Formula & Symmetry & Case & Functional & Remark & Oxygen-17 hyperfine interaction tensor eigenvalue closest to zero [MHz] & Intermediate-magnitude principal value of the ¹⁷O hyperfine tensor [MHz] & Principal component of A(¹⁷O) with the largest absolute value [MHz] & Core-polarisation term of the isotropic ¹⁷O HFCC [MHz] \\
\hline
alpha-quartz silica & - & Cr-for-Si substitution (Cr_Si), charge -2, spin 2, about C2 symmetry, nucleus: O with 2 Si at 1.60 to 1.61 Å, 3.57 Å from the atom with the most spin, mean of 4 alike & HSE06 & - & -0.19 & -0.22 & -1.02 & 0.03 \\
monoclinic hafnia & P2₁/c & vacancy-C pair (V_O–C_O), charge +1, spin 1/2, on the O site with 4 Hf at a mean 2.20 Å and the O site with 3 Hf at a mean 2.08 Å, about C1 symmetry, nucleus: O with 4 Hf at 2.14 to 2.26 Å, 2.59 Å from the atom with the most spin & HSE06 & this charge is never the stable one & -18.5 & -18.7 & -47.8 & 7.64 \\